Computed values

[r2SCAN-L] MgYbGa4 (space group P-6m2) (remark: doubtful): density of states within about 0.4 eV of the Fermi level = 0.187 states/eV per atom